An O atom (bonded to 1 In and 3 Ga at 1.86 to 2.39 Å) in a-In-Ga-O (cation ratio In:Ga = 1:2) (defect-free, melt-quenched sample 7) was studied in HSE06 on r2SCAN geometries (remark: such values missed their lab check; a learned potential made the glass), where its quadrupole coupling C_Q of ¹⁷O equals 3.80 MHz. the reaction Mo(C6H6)2* → Mo(C6H6)* + C6H6* on Mo(110) precovered with 11.4 O per nm² (1.75 nm² cell) was studied in optB88-vdW//rev-vdW-DF2 (remark: the same calculation in rev-vdW-DF2 missed its lab check on clean surfaces' barriers; includes a transfer of charge that depends on the cell, and is probably overstated; the layer has a lower arrangement that the search missed; the path may rise further; only an estimate, as no saddle converged), where its activation barrier from the adsorbed reactant equals 0.60 eV. Pca21 HfO₂ with Se replacing 3.12% of the anions (no applied stress or strain, modeled with a Hf₃₂O₆₂Se₂ cell) was studied in r2SCAN+rVV10, where its mean Bader charge of Hf equals 2.71 e, its mean Bader charge of O equals -1.36 e and its mean Bader charge of Se equals -1.05 e. the reaction HfCp2NCl* + H* → HfCp2N* + HCl* on Hf/N-terminated HfN(100) was studied in harmonic transition-state theory on optB88-vdW//rev-vdW-DF2 (remark: the same calculation in rev-vdW-DF2 missed its lab check on barriers; a much lower path may exist; only an estimate, as no saddle converged; a reactant or product has no intact minimum), where its log10 of the forward rate constant in s⁻¹ (200 °C, per site at unit coverages) equals -24.6, its log10 of the forward rate constant in s⁻¹ (300 °C, per site at unit coverages) equals -18.0 and its log10 of the forward rate constant in s⁻¹ (400 °C, per site at unit coverages) equals -13.3. Within harmonic transition-state theory on optB88-vdW//rev-vdW-DF2, the elementary step CH₃* + O* → CH₂* + OH* on Ir(100) (remark: the same calculation in rev-vdW-DF2 missed its lab check on barriers; a lower minimum lies just before the saddle) is found to have a log10 of the forward rate constant in s⁻¹ (200 °C, per site at unit coverages) of 5.2, a log10 of the forward rate constant in s⁻¹ (300 °C, per site at unit coverages) of 6.5 and a log10 of the forward rate constant in s⁻¹ (400 °C, per site at unit coverages) of 7.5. gaseous FeBr2(CO)2 (name: dibromodicarbonyliron) was studied in G0W0@ωB97X-D3(BJ)//ωB97X-D3(BJ) (remark: not checked against measurements), where its binding energy of occupied level 1 (counted from the highest, with levels of like energy grouped) equals 9.6 eV, its binding energy of occupied level 2 (counted from the highest, with levels of like energy grouped) equals 9.8 eV, its binding energy of occupied level 3 (counted from the highest, with levels of like energy grouped) equals 9.9 eV, its binding energy of occupied level 4 (counted from the highest, with levels of like energy grouped) equals 10.0 eV, its binding energy of occupied level 5 (counted from the highest, with levels of like energy grouped) equals 10.2 eV and its binding energy of occupied level 6 (counted from the highest, with levels of like energy grouped) equals 10.2 eV. Within ωB97M-V//r2SCAN+rVV10, the reaction Mn* + 2 Cl* + CF3COOH(g) → Mn vacancy + MnCl(CF3COO)(g) + HCl(g) at a top Mn atom (originally bonded to 5 Cl) on MnCl₂ (101̄4) surface (surface area of 1.58 nm² per cell) (remark: r2SCAN+rVV10 missed its lab check on which materials etch) is found to have an overall reaction energy per atom removed of 3.25 eV. Within rev-vdW-DF2, interstitial O in the subsurface of Si-terminated NbSi₂(101̄2) (areal oxygen concentration 1.0 nm⁻², lowest-energy configuration with the atom 2.15–4.3 Å below the surface) is found to have a distance from O to the nearest Nb of 2.29 Å.